Computed values

compound  system  theory  remark  result
amorphous indium gallium zinc oxide with an atomic ratio of In:Ga:Zn = 1:3:6  O atom (bonded to 2 Ga and 2 Zn; 3.20 Å from the defect) at an O vacancy holding two H (charge 0; as two H on metals; the missing O was bonded to 4 Zn; nearest metals Zn at 1.8 Å, Zn at 2.1 Å, Zn at 2.4 Å, Zn at 2.8 Å and Ga at 3.4 Å)  HSE06 on r²SCAN geometries  such values missed their lab check; a learned potential made the glass  ¹⁷O quadrupole coupling constant (C_Q) 3.36 MHz
amorphous indium gallium zinc oxide with an atomic ratio of In:Ga:Zn = 2:1:3  O atom (bonded to 4 Zn; 3.48 Å from the defect) at interstitial H (charge +1; as a hydroxyl; nearest metals Zn at 2.4 Å, Zn at 2.5 Å, Zn at 2.6 Å, Ga at 2.9 Å and Zn at 3.2 Å)  HSE06 on r²SCAN geometries  such values missed their lab check; a learned potential made the glass; includes a lasting rearrangement of the glass  ¹⁷O quadrupole coupling constant (C_Q) 2.69 MHz
In-Zn-O in the amorphous phase (In:Zn at. ratio 1:5)  O atom (bonded to 2 In and 2 Zn; 3.45 Å from the defect) at an O vacancy (charge +2; the missing O was bonded to 1 In and 3 Zn; nearest metals Zn at 2.0 Å, Zn at 2.2 Å, Zn at 2.5 Å, In at 2.6 Å and In at 3.3 Å)  LAK on r²SCAN geometries  such values missed their lab check; a learned potential made the glass; the sign means little, as η is near 1  ¹⁷O quadrupole coupling constant (C_Q) 1.00 MHz
Ga-Zn-O in the amorphous phase (Ga:Zn at. ratio 1:5)  O atom (bonded to 2 Ga and 1 Zn; 3.69 Å from the defect) at interstitial H (charge +1; as a hydroxyl; nearest metals Zn at 2.5 Å, Zn at 2.6 Å, Zn at 2.6 Å, Zn at 2.7 Å and Zn at 2.7 Å)  HSE06 on r²SCAN geometries  such values missed their lab check; a learned potential made the glass; includes a lasting rearrangement of the glass  ¹⁷O quadrupole coupling constant (C_Q) 5.20 MHz
amorphous-phase Ga2O3  O atom (bonded to 3 Ga; 2.92 Å from the defect) at an O vacancy holding one H (charge -1; as H on metal; the missing O was bonded to 3 Ga; nearest metals Ga at 1.5 Å, Ga at 1.8 Å, Ga at 2.2 Å, Ga at 3.3 Å and Ga at 3.4 Å)  LAK on r²SCAN geometries  such values missed their lab check; a learned potential made the glass; metals trap two of the electrons  ¹⁷O quadrupole coupling constant (C_Q) 5.57 MHz
amorphous In-Ga-Zn oxide (In:Ga:Zn = 2:3:1)  O atom (bonded to 2 In and 1 Ga; 3.55 Å from the defect) at an O vacancy holding one H (charge +1; as H on metal; the missing O was bonded to 2 In and 2 Ga; nearest metals Ga at 1.9 Å, Ga at 2.2 Å, In at 2.4 Å, In at 2.4 Å and Zn at 3.5 Å)  r²SCAN  such values missed their lab check; a learned potential made the glass  ¹⁷O quadrupole coupling constant (C_Q) 4.55 MHz; η_Q 0.31
amorphous In-Ga-Zn oxide (In:Ga:Zn = 3:1:2)  O atom (bonded to 2 In and 2 Zn; 2.48 Å from the defect) at interstitial H (charge +1; as a hydroxyl; nearest metals In at 2.5 Å, Ga at 2.5 Å, In at 2.6 Å, In at 2.7 Å and Zn at 2.8 Å)  HSE06 on r²SCAN geometries  such values missed their lab check; a learned potential made the glass  ¹⁷O quadrupole coupling constant (C_Q) 1.69 MHz
In-Zn-O in the amorphous phase (In:Zn at. ratio 1:2)  O atom (bonded to 4 Zn; 2.99 Å from the defect) at an O vacancy with one H 2.5 Å away (charge -1; as H on metal; the missing O was bonded to 1 In and 3 Zn; the metals nearest to the vacant site are In at 1.6 Å, Zn at 1.8 Å, Zn at 1.8 Å, Zn at 2.1 Å and In at 3.4 Å)  HSE06 on r²SCAN geometries  such values missed their lab check; a learned potential made the glass; it may ionize in a larger cell; metals trap two of the electrons, and in HSE06 such forms are almost never as stable as charge +1  ¹⁷O quadrupole coupling constant (C_Q) 1.57 MHz
In-Ga-O in the amorphous phase (In:Ga at. ratio 1:1)  O atom (bonded to 1 In and 2 Ga; 2.84 Å from the defect) at an O vacancy holding one H (charge -1; as H on metal; the missing O was bonded to 3 In and 1 Ga; nearest metals Ga at 1.7 Å, In at 2.0 Å, In at 2.4 Å, In at 2.7 Å and In at 2.9 Å)  HSE06 on r²SCAN geometries  such values missed their lab check; a learned potential made the glass; the structure isn't a minimum in HSE06; it may ionize in a larger cell; metals trap two of the electrons, and in HSE06 such forms are almost never as stable as charge +1  ¹⁷O quadrupole coupling constant (C_Q) 4.41 MHz
amorphous In-Ga oxide (In:Ga = 1:5)  O atom (bonded to 1 In and 2 Ga; 3.04 Å from the defect) at interstitial H (charge +1; as a hydroxyl; nearest metals Ga at 2.5 Å, Ga at 2.6 Å, In at 2.8 Å, Ga at 2.8 Å and In at 2.9 Å)  HSE06 on r²SCAN geometries  such values missed their lab check; a learned potential made the glass  ¹⁷O quadrupole coupling constant (C_Q) 4.58 MHz
amorphous In-Ga oxide (In:Ga = 1:2)  O atom (of a hydroxyl; neighbours Ga at 1.92 Å (which has 4 O), Ga at 2.13 Å (5 O), In at 2.42 Å (6 O); H at 0.991 Å; 0.99 Å from the defect) at interstitial H (charge -1; as a hydroxyl; nearest metals Ga at 2.4 Å, Ga at 2.5 Å, Ga at 2.6 Å, Ga at 2.6 Å and In at 2.8 Å)  r²SCAN  such values missed their lab check; a learned potential made the glass; metals trap two of the electrons, and in HSE06 such forms are almost never as stable as charge +1; includes a lasting rearrangement of the glass  ¹⁷O quadrupole coupling constant (C_Q) 4.55 MHz; η_Q 0.74
amorphous In-Zn oxide (In:Zn = 5:1)  O atom (bonded to 4 In; 3.97 Å from the defect) at interstitial H (charge -1; as a hydroxyl; nearest metals Zn at 2.5 Å, In at 2.7 Å, In at 2.9 Å, In at 2.9 Å and In at 3.1 Å)  HSE06 on r²SCAN geometries  such values missed their lab check; a learned potential made the glass; it may ionize in a larger cell; metals trap two of the electrons, and in HSE06 such forms are almost never as stable as charge +1; includes a lasting rearrangement of the glass  ¹⁷O quadrupole coupling constant (C_Q) 3.13 MHz
amorphous In-Ga-Zn oxide (In:Ga:Zn = 2:1:1)  O atom (bonded to 2 In and 1 Ga; 3.18 Å from the defect) at an O vacancy with one H 3.7 Å away (charge -1; as H on metal; the missing O was bonded to 1 In, 1 Ga and 1 Zn; the metals nearest to the vacant site are In at 2.2 Å, In at 2.6 Å, Ga at 3.3 Å, Zn at 3.6 Å and Ga at 3.8 Å)  r²SCAN  such values missed their lab check; a learned potential made the glass; it may ionize in a larger cell; metals trap two of the electrons, and in HSE06 such forms are almost never as stable as charge +1; includes a lasting rearrangement of the glass  ¹⁷O quadrupole coupling constant (C_Q) 4.59 MHz; η_Q 0.60
In-Zn-O in the amorphous phase (In:Zn at. ratio 1:1)  O atom (bonded to 1 In and 3 Zn; 3.19 Å from the defect) at an O vacancy holding one H (charge +1; as H on metal; the missing O was bonded to 3 In and 1 Zn; nearest metals Zn at 1.8 Å, In at 2.2 Å, In at 2.3 Å, In at 2.8 Å and In at 2.9 Å)  HSE06 on r²SCAN geometries  such values missed their lab check; a learned potential made the glass  ¹⁷O quadrupole coupling constant (C_Q) -1.19 MHz
amorphous indium gallium zinc oxide with an atomic ratio of In:Ga:Zn = 2:1:2  O atom (bonded to 2 In, 1 Ga and 1 Zn; 3.39 Å from the defect) at an O vacancy holding one H (charge -1; as H on metal; the missing O was bonded to 3 In and 1 Ga; nearest metals Ga at 1.8 Å, In at 2.2 Å, In at 2.4 Å, In at 2.5 Å and Ga at 3.4 Å)  HSE06 on r²SCAN geometries  such values missed their lab check; a learned potential made the glass; it may ionize in a larger cell; metals trap two of the electrons, and in HSE06 such forms are almost never as stable as charge +1; the sign means little, as η is near 1  ¹⁷O quadrupole coupling constant (C_Q) -1.33 MHz
amorphous In-Ga-Zn oxide (In:Ga:Zn = 5:1:3)  O atom (bonded to 2 In and 2 Zn; 3.46 Å from the defect) at an O vacancy (charge 0; the missing O was bonded to 2 In and 2 Zn; nearest metals Zn at 1.6 Å, Zn at 1.7 Å, In at 2.0 Å, In at 2.3 Å and Ga at 3.3 Å)  LAK on r²SCAN geometries  such values missed their lab check; a learned potential made the glass; the structure isn't a minimum in HSE06  ¹⁷O quadrupole coupling constant (C_Q) 2.48 MHz